Calculations on a film, in (100) orientation, of HfAgZn intermetallic (about 8 Å thick (on the ordered crystal's own axes)) with DFT-HSE06 yield a mean density of states in a window of roughly ±0.2 eV centred on EF of 0.529 states/eV per atom.
With BEEF-vdW, we obtain for the (0 0 1) face of Pd6NiIn5 intermetallic in No. 71 (6.5 Å film) a mean density of states in a window of roughly ±0.2 eV centred on EF of 0.488 states/eV per atom.
Calculations on the (0 0 1) face of ScNiGa2 intermetallic in No. 63 (12.8 Å film) with DFT-PBEsol yield a mean density of states in a window of roughly ±0.2 eV centred on EF of 0.552 states/eV per atom.
With optPBE-vdW, we obtain for Ta5Nb4Pd in P4/mmm a mean density of states in a window of roughly ±0.2 eV centred on EF of 1.084 states/eV per atom.
With HISS, we obtain for TaRhNiZn intermetallic in No. 119 a mean density of states in a window of roughly ±0.2 eV centred on EF of 0.068 states/eV per atom.
Calculations on the magnesium rhodium silicide Mg2Rh2Si in No. 127 with DFT-HSE06 yield a mean density of states in a window of roughly ±0.2 eV centred on EF of 0.344 states/eV per atom.
Calculations on CoPt3Ni2 in C2/m with PBEsol+SOC yield a mean density of states in a window of roughly ±0.2 eV centred on EF of 1.367 states/eV per atom, a largest atomic spin magnetic moment of 1.834 Bohr magnetons and a maximum on-site orbital magnetic moment (absolute value) of 0.077 Bohr magnetons.
With r2SCAN+SOC, we obtain for the (0 1 0) face of Au2GaSn2 intermetallic in No. 36 (13.0 Å film) a mean density of states in a window of roughly ±0.2 eV centred on EF of 0.300 states/eV per atom.
Calculations on the (0 1 0) face of nickel tin antimonide Ni3Sn2Sb2 in No. 8 (10.1 Å film) with r2SCAN+rVV10 yield a mean density of states in a window of roughly ±0.2 eV centred on EF of 0.486 states/eV per atom.
Calculations on the (1 0 0) face of magnesium gold bismuth telluride MgAuBiTe3 in No. 11 (8.4 Å film) with DFT-r2SCAN yield a mean density of states in a window of roughly ±0.2 eV centred on EF of 0.062 states/eV per atom.
Calculations on the (001) surface of TaNbN in P21/m (10.8 Å film) with optB88-vdW yield a mean density of states in a window of roughly ±0.2 eV centred on EF of 0.766 states/eV per atom.
Calculations on the (1 1 1) face of Ca8Rh intermetallic in No. 225 (6.4 Å film) with DFT-HSE06 (remark: doubtful) yield a mean density of states in a window of roughly ±0.2 eV centred on EF of 0.669 states/eV per atom.